Crystal & Case & Functional & Remark & Result \\
\hline
Si$_3$N$_4$(0001) (β phase, NH$_2$: 6.0 nm⁻², NH: 6.0 nm⁻²) & C atom (in C4H12NSi; bonded to 2 H, N and C; one of 2 alike) of the adsorbed product of the step N-H* + SiH2(NEt2)2 → N-SiH2(NEt2)* + HNEt2, surface concentration Γ = 0.67 nm⁻² & PBEsol ΔSCF on r2SCAN+rVV10 geometries & not checked against measurements; the product may have lower forms & core-level C 1s binding-energy shift (relative to C bonded to 2 H, N and C in gaseous SiH2(NEt2)2) -1.26 eV \\
H at the Σ9 (221)[1-10] symmetric tilt grain boundary in fcc Ir & one solute atom per 0.89 nm² & r2SCAN & not checked against measurements & free-surface segregation energy from an interstitial site in bulk Ir (negative if bound) (solute left where the cleavage finds it) -1.66 eV \\
GaN & cobalt-on-gallium substitution (CoGa), charge -1, spin 3/2, about C3v symmetry, nucleus: N with 4 Ga at 1.93 to 1.96 Å, 4.92 Å from the atom with the most spin, mean of 6 alike & DD-PBE0 on HSE06 geometries & - & isotropic ¹⁴N hyperfine coupling a 0.60 MHz; axial ¹⁴N hyperfine coupling b (A∥ = a + 2b) 0.11 MHz; quadrupole coupling eQVzz/h of ¹⁴N -0.20 MHz; net spin on the atom (in its Voronoi cell) 0.004 electrons \\
F_O in amorphous In-Zn oxide (In:Zn = 1:2) & charge -1, as a fluoride ion, with two electrons trapped near it, with F bonded to Zn at 2.04 Å, In at 2.20 Å & r2SCAN & a learned potential made the glass; in a larger cell the conduction band may take its electrons & highest harmonic wavenumber of the defect's atoms, with the host held 300 cm-1; Bader charge of that F -0.81 e \\
splitting of SiH$_2$N(CH$_3$)$_2$* into co-products N(CH$_3$)$_2$* and SiH$_2$* on the (111) face of molybdenum & - & optB88-vdW//rev-vdW-DF2 & the same calculation in rev-vdW-DF2 missed its lab check & activation barrier from the adsorbed reactant 0.60 eV \\
dissociation of TaO(OH)⁻ into Ta(OH) and O⁻ in the gas phase & - & ωB97M-V//ωB97X-D3(BJ) & not checked against measurements & dissociation energy at 0 K 7.72 eV \\
CH$_4$(ads) → CH$_3$(ads) + H(ads) on IrAl(110) with mixed Al/Ir termination & - & RPBE//rev-vdW-DF2 & not checked against measurements & reaction energy (each species adsorbed separately) 0.23 eV \\
N interstitial at the coincidence interface between tetragonal WSi$_2$(110) and Ta-terminated TaN(0001) (WC structure) & A = 0.71 nm² per solute, coincidence lattice of 4:9 surface meshes, azimuthal rotation 0.2°, TaN strained by 3.1% and 2.3% & PBEsol & not checked against measurements; an idealized interface, with no sites tried inside the TaN & segregation energy from an interstitial site in bulk WSi2 (negative if bound) (most stable site) -4.20 eV \\